Calculated properties

Cl-modified a-HfO2 (O → 2 Cl, 2.5 per nm²), initially bare, recoil ejection of HfCl from the surface, HfCl (bridging ligands included) kicked normal to and out of the surface, 3 Hf-O, 3 Hf-Cl and 1 Cl-Hf bonds to the surface, Hf lying 3.63 Å below the top atom, 1.19 nm² lateral cell, 0 K
functional: r2SCAN molecular dynamics
remark: not checked against measurements; may be off, as the trajectory didn't conserve energy well; a learned potential made the glass
outward kinetic energy left to the HfCl4 once it has escaped (estimated after a recoil of 19.79 eV): 2.14 eV